DFT-PBEsol gives CsGaTe2 [#2] a volumetric mass density of 4.791 g/cm³, an average distance from each atom to its closest neighbor of 2.919 Å, an a-axis lattice constant of 6.824 Å, a cell length b of 7.647 Å, a c lattice constant of 7.675 Å and a smallest separation between any gallium atom and another atom of 2.632 Å.

MS2 gives LuRh3B2 [#191] a DOS near EF (about ±0.2 eV) of 0.403 states/eV per atom.

SCAN0 predicts that LaBiO3 [#148] has a theoretical minimum direct band gap of 5.022 eV.

DFT (r2SCAN) gives ordered Ge0.5Si0.5S2 [#82] an enthalpy of formation of -0.6 eV per atom.

vdW-DF-cx gives Cu5Ag [P-6m2] a V/N of 13 Å³/atom.

DFT-PBEsol gives SrMg3Ga [#63] a V/N of 26 Å³/atom.

DFT (r2SCAN) gives TaZrC2 [#160] a V/N of 12 Å³/atom.

DFT (LDA) predicts that BaLuTe2 [#166] has a V/N of 32 Å³/atom.

DFT-PBEsol gives ScAlSi [#189] a V/N of 17 Å³/atom.

SevenNet-0 (machine-learned potential) gives B19 NbPt (-0.8% uniaxial strain along [001]) a min. optical phonon freq. at Γ (imag. as negative) of 63.44 cm^-1.

vdW-DF2 gives SnNI [#129] a V/N of 27 Å³/atom.

TASK predicts that Sr3SeTe2 [#164] has a theoretical energy band gap of 3.0 eV.

DFT (r2SCAN) predicts that BAl4N2As3 [#119] has a DOS near EF (about ±0.2 eV) of 0.115 states/eV per atom.

vdW-DF2 predicts that 2H-indium arsenide (+1.6% uniaxial strain along [0001], other dimensions held) has an energy relative to the unstrained structure of 1.897 meV atom⁻¹ and a uniaxial stress (tension positive) of 1.200 GPa.

DFT-PBEsol gives ordered IrIn0.5Ga0.5 [#123] a min. optical phonon freq. at Γ (imag. as negative) of 67.23 cm^-1, a ρph(300 K) in the ab plane of 7.306 μΩ·cm, a 300 K lattice-scattering resistivity along c of 6.251 μΩ·cm, an electron-phonon interaction constant lambda of 0.272 and an electron mean free path λ (300 K) of 20.53 nm.

DFT-PBEsol predicts that Ca3SiO5 (tricalcium silicate) [#215] has an incompressibility of 109 GPa.

PBEsol0 predicts that tetragonal SiS2 [I-42d] has a theoretical energy band gap of 4.8 eV.

PET-OMAD-S (machine-learned potential) gives Cd2ZnSeTe2 [#21] a polycrystalline shear modulus in the Voigt-Reuss-Hill approximation of 19.93 GPa, an E_Hill of 53.00 GPa, a ν_VRH of 0.329, an aggregate compressional wave velocity VP of 3.483 km s⁻¹, a transverse sound velocity vt of the polycrystalline aggregate of 1.756 km s⁻¹ and a Debye characteristic temperature from elastic data of 196.1 K.

SCAN gives MgCdHgTe3 [#8] a theoretical energy band gap of 0.8 eV.

r2SCAN+SOC gives AgAl4 [#166] a DOS near EF (about ±0.2 eV) of 0.291 states/eV per atom.

DFT (r2SCAN) gives Co2B (dicobalt boride) [#12] an enthalpy of formation of -0.1 eV per atom.

DFT (r2SCAN) gives CdPt3O6 [#65] a volumetric mass density of 11.13 g/cm³, an average distance from each atom to its closest neighbor of 2.036 Å, an a-axis lattice constant of 7.243 Å, a cell length b of 10.22 Å, a c lattice constant of 3.197 Å and an avg. NN distance at the Cd site (8 neighbors) of 2.406 Å.

DFT (r2SCAN) predicts that Sr2PtAl [#160] has a min. optical phonon freq. at Γ (imag. as negative) of 67.50 cm^-1.

DFT (r2SCAN) predicts that akimotoite (magnesium metasilicate) [#148] (+4.5% uniaxial strain along [0001], other dimensions held) has an average distance from each atom to its closest neighbor of 1.827 Å, a minimum first-shell coordination distance d_min of Si of 1.780 Å and a longest Si–neighbour distance in the first coordination sphere of 1.832 Å.

mBEEF gives Al3P2Sb [#156] (-1.6% uniaxial strain along [11-20]) an energy relative to the unstrained structure of 2.291 meV atom⁻¹ and a uniaxial stress (tension positive) of -1.965 GPa.

HISS gives VAu [#129] (remark: doubtful: the cell isn't fully relaxed) a DOS near EF (about ±0.2 eV) of 0.352 states/eV per atom, a DOS spin polarization near EF of 20.26 % and a largest local magnetic moment (spin contribution) of 2.460 μB.

DFT-PBEsol gives LaYZnGa [#44] a V/N of 24 Å³/atom.

DFT-PBEsol gives LaBiAl2O6 [Imm2] (remark: doubtful: this method may have relaxed the cell to another structure than the given one) an electron effective mass m* of 0.35 m_e.

DFT-PBEsol predicts that LaAu5 [#216] has an incompressibility of 134 GPa.

MACE-MPA-0 (machine-learned potential) gives PdCuAl2 [#123] an enthalpy of formation of -0.5 eV per atom.

LDA+SOC predicts that TaPdS2 [#187] has a DOS near EF (about ±0.2 eV) of 0.471 states/eV per atom and an average band velocity magnitude at EF of 3.761 10⁵ m/s.

r2SCAN+SOC gives NaYRuH6 [#216] a V/N of 10 Å³/atom.